Computed values

With r2SCAN+rVV10, we obtain for monoclinic Cd$_{2}$ZnBe$_{7}$Te$_{10}$ (#5) a mass density of 5.40 g/cm3, a ΔE vs. competing phases of 28 meV/atom and a crystal binding energy relative to isolated atoms of 3.28 eV per atom.
With DFT (r2SCAN), we obtain for monoclinic Sc$_{3}$Se$_{4}$ (#12) a mass density of 4.66 g/cm3, a ΔE vs. competing phases of -11 meV/atom, a crystal binding energy relative to isolated atoms of 5.14 eV per atom and a DOS at the Fermi level of 0.34 per eV per atom.
Calculations on Na2InBi (Fm-3m) with r2SCAN+rVV10 yield a mass density of 5.71 g/cm3, a ΔE vs. competing phases of 81 meV/atom, a crystal binding energy relative to isolated atoms of 2.17 eV per atom and a DOS at the Fermi level of 0.02 per eV per atom.
Calculations on monoclinic Ga$_{7}$AlSb$_{4}$As$_{4}$ (#3) with r2SCAN+rVV10 yield a mass density of 5.32 g/cm3, a ΔE vs. competing phases of 27 meV/atom and a crystal binding energy relative to isolated atoms of 3.34 eV per atom.